Simulation summary

compound, symmetry, system, method, remark, E_vac − E_VBM [eV]
Fr2Na3Br5, C2/m, "(100) surface, 13.2 Å film", rMGGAC, -, 5.85
SrVZnF6 (11-20), #149, 5.4-Å-thick slab, DFT-r2SCAN, -, 3.92
CaCuBi, Pnma, "(010) surface, 11.5 Å film", PBEsol+D3(BJ), -, 3.25
Sn3S5Se, #157, "two-dimensional structure, 1L", rVV10, doubtful, 6.67
MgSnFeF6 (100), #5, 10.5-Å-thick slab, DFT-HSE06, -, 5.69
RbTiSe2, -, "(001)-oriented slab, ca. 8 Å thick, in the ordered crystal's own setting, outermost Se sites occupied by Te", HISS, -, 5.87
Ga3AlSeTe5 (010), #8, 6.2-Å-thick slab, DFT-r2SCAN, -, 5.44
InAl3P2As2 (010), #8, 6.0-Å-thick slab, DFT-r2SCAN, -, 5.62